Computed values

compound & system & method & remark & result \\
\hline
clean Cu(111) & reaction Ru(EtCp)2 → Ru(EtCp)* + EtCp* (Ru(EtCp)2 = bis(ethylcyclopentadienyl)ruthenium) at a full inhibitor layer of methanesulfonic acid (bound by MeSO3H → CH3SO3* + ½ H2; 5.4 per nm²), less one molecule per cell,, supercell area 1.48 nm², p$_{gas}$ = 10 Pa & transition-state theory on optB88-vdW//r²SCAN+rVV10 & not checked against measurements; a surface atom is drawn up, over an unknown barrier; from a constrained structure, not a true saddle; the inhibitors move aside, over an unknown barrier; the reference layer relaxed to a lower form; with estimated vibrations & log k (base 10, k in s⁻¹) for the surface reaction from the adsorbed state at 250 °C -9.7 \\
a-HfO$_{2}$ with an OH site density of 6.7 sites/nm² & reaction O-H* + HfCp2Me2 → O-Hf(C5H5)Me2* + CpH (HfCp2Me2 = bis(cyclopentadienyl)dimethylhafnium) at a full inhibitor layer of bis(dimethylamino)dimethylsilane (bound by SiMe2(NMe2)2 + H* → SiC4H12N* + C2H7N; 1.7 per nm²), less one molecule per cell,, supercell area 1.19 nm², p$_{gas}$ = 10 Pa & transition-state theory on optB88-vdW//r²SCAN+rVV10 & not checked against measurements; from a constrained structure, not a true saddle; one patch of a glass that a learned potential made; with estimated vibrations & log k (base 10, k in s⁻¹) for the surface reaction from the adsorbed state at 250 °C -6.6 \\
SiOCH, modeled as methylated amorphous SiO$_{2}$ with 2.8 Si-CH$_{3}$ and 1.4 OH per nm² & reaction [C2H3O2]* + RuCpEt(CO)2 → [C2H3O2]Ru(C5H5)Et(CO)* + CO (RuCpEt(CO)2 = dicarbonyl(cyclopentadienyl)(ethyl)ruthenium) at a full inhibitor layer of acetic acid (bound by AcOH + OH* → C2H3O2* + H2O; 0.7 per nm²), supercell area 1.45 nm², p$_{gas}$ = 10 Pa & transition-state theory on rev-vdW-DF2//r²SCAN+rVV10 & not checked against measurements; an unconfirmed saddle; one patch of a glass that a learned potential made; the slab may have a lower form; with estimated vibrations & log k (base 10, k in s⁻¹) for the surface reaction from the adsorbed state at 250 °C -11.1 \\
4H-SiC(0001) surface with each outermost Si atom capped by a single H & reaction Si-H* + SiMe3(NMe2) → Si-NMe2* + SiHMe3 (SiMe3(NMe2) = (dimethylamino)trimethylsilane), supercell area 0.98 nm², p$_{gas}$ = 10 Pa & transition-state theory on optB88-vdW//r²SCAN+rVV10 & r2SCAN+rVV10 missed its lab check on sticking probabilities; on the hexagonally stacked one of this polytype's two terraces; with estimated vibrations & log k (base 10, k in s⁻¹) for the surface reaction from the adsorbed state at 250 °C -24.1 \\
clean Mo(110) & reaction OctSH → C8H17S* + H* (by C-H scission; OctSH = 1-octanethiol), supercell area 1.54 nm², p$_{gas}$ = 10 Pa & transition-state theory on rev-vdW-DF2//r²SCAN+rVV10 & this method missed its lab check on sticking probabilities; with estimated vibrations & log k (base 10, k in s⁻¹) for the surface reaction from the adsorbed state at 250 °C 6.0 \\
clean Ru(0001) & reaction [C2H5O]* + Hf(MeCp)2Me(OMe) → Me* + [C2H5O]Hf(MeCp)2(OMe) (Hf(MeCp)2Me(OMe) = methoxo(methyl)bis(methylcyclopentadienyl)hafnium) at a full inhibitor layer of ethanol (bound by EtOH → C2H5O* + ½ H2; 5.7 per nm²), supercell area 1.57 nm², p$_{gas}$ = 10 Pa & transition-state theory on rev-vdW-DF2//r²SCAN+rVV10 & not checked against measurements; an unconfirmed saddle; with estimated vibrations & log k (base 10, k in s⁻¹) for the surface reaction from the adsorbed state at 250 °C -9.1 \\
β-Si$_{3}$N$_{4}$(0001) slab with coverages of 6.0 nm⁻² for Si-H and 6.0 nm⁻² for NH & reaction N-H* + SiMe3(NMe2) → N-SiMe3* + HNMe2 (SiMe3(NMe2) = (dimethylamino)trimethylsilane), supercell area 1.50 nm², p$_{gas}$ = 10 Pa & transition-state theory on rev-vdW-DF2//r²SCAN+rVV10 & this method missed its lab check on sticking probabilities & log k (base 10, k in s⁻¹) for the surface reaction from the adsorbed state at 250 °C -12.1 \\
a-Al$_{2}$O$_{3}$ with an OH site density of 7.2 sites/nm² & reaction MoCl5 → MoCl4* + Cl* at a full inhibitor layer of trichloro(propyl)silane (bound by Si(nPr)Cl3 + H* → SiC3H7Cl2* + HCl; 2.7 per nm²), less one molecule per cell,, supercell area 1.11 nm², p$_{gas}$ = 10 Pa & transition-state theory on optB88-vdW//r²SCAN+rVV10 & not checked against measurements; one patch of a glass that a learned potential made; the slab has a lower form; with estimated vibrations & log k (base 10, k in s⁻¹) for the surface reaction from the adsorbed state at 400 °C 2.1 \\
a-Ta$_{2}$O$_{5}$ with an OH site density of 4.7 sites/nm² & reaction O-[C5H13O2Si]* + MoO2Cl2 → O-MoO2Cl* + [C5H13O2Si]Cl at a full inhibitor layer of trimethoxy(propyl)silane (bound by Si(nPr)(OMe)3 + H* → SiC5H13O2* + CH4O; 1.6 per nm²), less one molecule per cell,, supercell area 1.27 nm², p$_{gas}$ = 10 Pa & transition-state theory on optB88-vdW//r²SCAN+rVV10 & not checked against measurements; an unconfirmed saddle; one patch of a glass that a learned potential made; the slab has a lower form; with estimated vibrations & log k (base 10, k in s⁻¹) for the surface reaction from the adsorbed state at 400 °C -2.2 \\
bare TiN(100) & reaction Ru(EtCp)(dmpd) → Ru(dmpd)* + EtCp* (Ru(EtCp)(dmpd) = (2,4-dimethylpentadienyl)(ethylcyclopentadienyl)ruthenium) at a full inhibitor layer of butylphosphonic acid (bound by BuPO3H2 → PC4H10O3* + ½ H2; 5.6 per nm²), less one molecule per cell,, 1.78 nm² cell, gas at 10 Pa & transition-state theory on optB88-vdW//r²SCAN+rVV10 & not checked against measurements; a surface atom is drawn up, over an unknown barrier; from a constrained structure, not a true saddle; its electronic state is in doubt; the top may be a constrained point on the way into the layer; with estimated vibrations & log k (base 10, k in s⁻¹) for the surface reaction from the adsorbed state at 250 °C -67.8 \\
clean W(110) & reaction Mo(cht)(CO)3 → C10H7MoO3* + H* (by C-H scission; Mo(cht)(CO)3 = tricarbonyl(cycloheptatriene)molybdenum) at a full inhibitor layer of acetylacetone (enol) (bound by Hacac → C5H7O2* + ½ H2; 2.7 per nm²), supercell area 1.48 nm², p$_{gas}$ = 10 Pa & transition-state theory on optB88-vdW//r²SCAN+rVV10 & not checked against measurements; with estimated vibrations & log k (base 10, k in s⁻¹) for the surface reaction from the adsorbed state at 250 °C -17.1 \\
amorphous TiO2 with 4.1 OH per nm² & reaction O-H* + Ti(NMe2)4 → O-Ti(NMe2)3* + HNMe2 (Ti(NMe2)4 = tetrakis(dimethylamido)titanium) at a full inhibitor layer of butanethiol (bound by BuSH + OH* → C4H9S* + H2O; 2.7 per nm²), 1.46 nm² cell, gas at 10 Pa & transition-state theory on rev-vdW-DF2//r²SCAN+rVV10 & not checked against measurements; a lower path may exist; a surface atom is drawn up, over an unknown barrier; from a constrained structure, not a true saddle; one patch of a glass that a learned potential made; the top may be a constrained point on the way into the layer; with estimated vibrations & log k (base 10, k in s⁻¹) for the surface reaction from the adsorbed state at 250 °C 4.4 \\
amorphous MoO$_{3}$ slab with a surface OH density of 4.1 per nm², modeling the native oxide on molybdenum & reaction MoO2Br2 → MoO2Br* + Br*, supercell area 1.46 nm², p$_{gas}$ = 10 Pa & transition-state theory on ωB97M-V//r²SCAN+rVV10 & r2SCAN+rVV10 missed its lab check on sticking probabilities; from a constrained structure, not a true saddle; one patch of a glass that a learned potential made; with estimated vibrations & log k (base 10, k in s⁻¹) for the surface reaction from the adsorbed state at 250 °C 7.6 \\
native copper oxide modeled as Cu$_{2}$O(100) with 5.6 bridging OH nm⁻² & reaction [C4H9S]* + MoCl5 → Cl* + [C4H9S]MoCl4 at a full inhibitor layer of butanethiol (bound by BuSH + OH* → C4H9S* + H2O; 5.6 per nm²), less one molecule per cell,, supercell area 1.43 nm², p$_{gas}$ = 10 Pa & transition-state theory on rev-vdW-DF2//r²SCAN+rVV10 & not checked against measurements; from a constrained structure, not a true saddle; the products lie above the transition state; with estimated vibrations & log k (base 10, k in s⁻¹) for the surface reaction from the adsorbed state at 400 °C 3.0 \\
amorphous Si2N2O with 1.7 NH2, 3.4 OH and 3.4 NH per nm² & reaction N-H* + SiHCl3 → N-SiHCl2* + HCl, 1.18 nm² cell, gas at 10 Pa & transition-state theory on rev-vdW-DF2//r²SCAN+rVV10 & this method missed its lab check on sticking probabilities; includes a surface proton's move; its edge-sharing tetrahedra may be unusually reactive; one patch of a glass that a learned potential made; the slab has a lower form; with estimated vibrations & log k (base 10, k in s⁻¹) for the surface reaction from the adsorbed state at 250 °C 8.7 \\
native oxide of tungsten, modeled as amorphous WO$_{3}$ with 4.1 OH per nm² & reaction O-[C5H13O2Si]* + Ru(EtCp)2 → O-Ru(EtCp)* + [C5H13O2Si]EtCp (Ru(EtCp)2 = bis(ethylcyclopentadienyl)ruthenium) at a full inhibitor layer of trimethoxy(propyl)silane (bound by Si(nPr)(OMe)3 + H* → SiC5H13O2* + CH4O; 2.0 per nm²), supercell area 1.46 nm², p$_{gas}$ = 10 Pa & transition-state theory on optB88-vdW//r²SCAN+rVV10 & not checked against measurements; a structure isn't fully relaxed; from a constrained structure, not a true saddle; one patch of a glass that a learned potential made; with estimated vibrations & log k (base 10, k in s⁻¹) for the surface reaction from the adsorbed state at 250 °C -43.2 \\
Si(110), with one H on each top Si atom & reaction Si-H* + SiH3Cl → Si-SiH3* + HCl, 1.25 nm² cell, gas at 10 Pa & transition-state theory on optB88-vdW//r²SCAN+rVV10 & r2SCAN+rVV10 missed its lab check on sticking probabilities; with estimated vibrations & log k (base 10, k in s⁻¹) for the surface reaction from the adsorbed state at 250 °C -9.7 \\